Computed values

When V3Co2Rh3 [Immm] is calculated with DFT (r2SCAN), the shortest V–Co bond length is 2.45 Å and the shortest V–Rh bond length is 2.59 Å.
We ran DFT (r2SCAN) on SrAgIn₂Sn [I4mm] and found that its shortest Ag–Sn bond length is 2.72 Å, its shortest Ag–In bond length is 2.82 Å and its shortest Sr–Sn bond length is 3.55 Å.
We ran r2SCAN+rVV10 on Tl₂HgGe₂Cl₆ [P1̄] and found that its shortest Ge–Cl bond length is 2.34 Å, its shortest Tl–Cl bond length is 3.01 Å and its shortest Hg–Ge bond length is 3.07 Å.
When HfVSe₄ [C2/m] is calculated with r2SCAN+rVV10, the shortest V–Se bond length is 2.54 Å and the shortest Hf–Se bond length is 2.63 Å.
When Ba3Ag [Cmcm] is calculated with DFT (r2SCAN), the shortest Ba–Ag bond length is 3.42 Å.
When Ni₅Zn₂Ga [I4/mmm] is calculated with DFT (r2SCAN), the shortest Ni–Ga bond length is 2.46 Å, the distance between nearest nickel atoms is 2.46 Å and the shortest Ni–Zn bond length is 2.47 Å.
We ran r2SCAN+rVV10 on Tl₂HI₂ [C2/m] and found that its distance between nearest hydrogen atoms is 0.75 Å, its shortest Tl–H bond length is 3.06 Å and its shortest Tl–I bond length is 3.29 Å.
We ran DFT (r2SCAN) on Ni7GaB2 [I4/mmm] and found that its shortest Ni–B bond length is 2.08 Å and its shortest Ni–Ga bond length is 2.43 Å.
When K₂Be₅As₄ [Cmcm] is calculated with DFT (r2SCAN), the shortest Be–As bond length is 2.30 Å and the shortest K–Be bond length is 3.17 Å.
We ran r2SCAN+rVV10 on C24H16N8O12 [P-1] and found that its shortest C–H bond length is 1.08 Å, its shortest H–O bond length is 1.11 Å, its shortest O–N bond length is 1.22 Å, its shortest C–O bond length is 1.23 Å, its distance between nearest nitrogen atoms is 1.25 Å and its shortest C–N bond length is 1.34 Å.
We ran r2SCAN+rVV10 on Ce₄PSe₃ [Cmmm] and found that its shortest Ce–P bond length is 2.91 Å and its shortest Ce–Se bond length is 3.00 Å.
When Ba₂Au₄In₃Ge [P4̄m2] is calculated with DFT (r2SCAN), the shortest Au–Ge bond length is 2.76 Å, the shortest Au–In bond length is 2.76 Å and the shortest Ba–In bond length is 3.62 Å.